DFT results

r2SCAN run on HfN2TiZr2(010) (space group Amm2), 11.4 Å thick finished: work function = 3.30 eV
PBEsol run on Pd2S2Y7, (010) slab, about 15 Å thick, orientation given in the ordered crystal's axes, with bismuth in place of the outermost yttrium finished: work function = 4.40 eV
r2SCAN run on CuMgS2(11-20) (space group P3m1), 3.8 Å thick finished: work function = 5.64 eV
PBEsol run on AlF6In2(010) (space group C2/m), 3.6 Å thick (remark: doubtful) finished: work function = 5.67 eV
r2SCAN+SOC run on N3YZr2(10-10) (space group P-3m1), 14.2 Å thick finished: work function = 3.93 eV
r2SCAN run on TiZn6(0001) (space group R-3m), 13.8 Å thick finished: work function = 3.94 eV
PBEsol run on Pt7Rh2(10-10) (space group P-31m), 4.1 Å thick finished: work function = 5.18 eV
HSE12 run on H2Ta, (111) slab, ~10 Å thick, outermost H replaced by O finished: work function = 4.97 eV
r2SCAN run on AlFe2Zn(100) (space group I-4m2), 5.4 Å thick finished: work function = 4.42 eV
r2SCAN+rVV10 run on Cd4FeOSe4(100) (space group I-4), 18.1 Å thick finished: work function = 5.05 eV
PBEsol run on Sc3AsTe (space group P21/m), (100) surface, 12.8 Å film finished: work function = 2.71 eV
PBEsol run on CdSn3Te4(110) (space group P4/mmm), 12.4 Å thick finished: work function = 4.27 eV
PBEsol run on Pt2SSe3, Sb substituting for Se (site 5 of 6) in a sheet, 16.7% Sb (remark: doubtful) finished: work function = 5.65 eV
r2SCAN+SOC run on Se8SiTa4(001) (space group F-43m), 5.2 Å thick finished: work function = 4.60 eV
PBEsol run on MnSiSm(100) (space group P4/nmm), 7.8 Å thick finished: work function = 3.09 eV
HSE06 run on Hf6AgSb2, (10-10) film, about 13 Å thick (on the ordered crystal's own axes) finished: work function = 4.03 eV